Simulation summary

Calculations on Ni6RhCoRu8 (space group Cm) with DFT (r2SCAN) yield a magnetic moment of 0.14 μB per atom.
Calculations on GaAlHgTe2Se2 (space group P1) with DFT (r2SCAN) yield an elastic Debye temperature of 194.1 K.
Calculations on NbTa2O6 (space group P42/mnm) with DFT (PBEsol) yield a lowest optical phonon at the zone centre (negative if imaginary) of 40.01 cm⁻¹.
With DFT (r2SCAN), we obtain for ScHfPd6 (space group P4/mmm) a lattice constant a of 3.972 Å and a lattice constant c of 7.966 Å.